At the PBEsol level, the band of the symmetric C-H stretch of CH3 bonded to N (the higher in wavenumber of 2 such; 3 modes per cell) at the reacting site after the step N-H* + Hf(NMe2)4 → N-Hf(NMe2)3* + HNMe2 on β-Si3N4(10-10) with NH2 and NH coverages of 4.5 and 4.5 nm⁻² (1.3 nm² cell) (remark: the product may have lower forms) shows a mean bond length ⟨r⟩ of the stretching bonds of 1.113 Å.
At the r2SCAN+rVV10 level, the band of the symmetric Si-H stretch of SiH3 bonded to Si (one mode per cell) at the reacting site after the step Si2H6(g) → SiH3* + SiH3* (at the two atoms of one dimer (bare Si and bare C)) on (001) face of silicon (2×1 structure, rest of the surface covered with H) (2.4 nm² cell) (remark: the product may have lower forms) shows a mean bond length ⟨r⟩ of the stretching bonds of 1.488 Å and a bond-projected interatomic force constant in Cartesian coordinates of 16.3 eV/Å².
According to rev-vdW-DF2, the band of the O-H stretch of weakly hydrogen-bonded OH bonded to Ru and Si (one mode per cell) at the reacting site after the step O-H* + Ru(EtCp)(dmpd) → O-Ru(dmpd)* + EtCpH (dmpd = 2,4-dimethylpentadienyl) on hydroxylated α-cristobalite SiO2(101) (single silanols, 4.9 OH/nm²) (1.6 nm² cell) (remark: the product may have lower forms) has a mean bond length ⟨r⟩ of the stretching bonds of 0.984 Å.
According to rev-vdW-DF2, the band of the symmetric C-H stretch of CH3 bonded to C (mixed with the antisymmetric C-H stretch of CH2 bonded to two C; one mode per cell) at the reacting site after the step O-H* + Ru(EtCp)2 → O-Ru(EtCp)* + EtCpH on (0001)-oriented α-Al2O3 with a hydroxylated surface (15.3 bridging OH sites/nm²) (1.4 nm² cell) (remark: the product may have lower forms) has a mean bond length ⟨r⟩ of the stretching bonds of 1.103 Å.